DFT-PBE run on Fe (iron), thin (111)-oriented layer, about 8 Å thick, with Co for the outermost Fe finished: work function = 5.19 eV
DFT-PBE run on Pb4Se3S, 2D form finished: electron affinity = 3.16 eV
DFT-PBEsol run on Zr3CN2 in P-3m1, Pb-for-Zr substitution (next to 6 N), 1 in 12 finished: electronic DOS in a window of about ±0.4 eV centered on the Fermi energy = 0.244 states/eV per atom
DFT-PBE run on wurtzite aluminum arsenide in P63mc, neutral vacant As site, 36-atom cell, As-rich (remark: doubtful: it includes the strain energy of another functional's geometry) finished: defect formation enthalpy ΔHf = 3.61 eV